DFT results

Q: What does HSE06, as a correction to r²SCAN+rVV10 give for a (010) slab of Dy₂Te₄SO₁₄ (space group P-1) (remark: 4f levels left out)?
A: The IP (HSE06, most stable facet) is 8.20 eV and the E_vac − EC (HSE06) is 3.30 eV.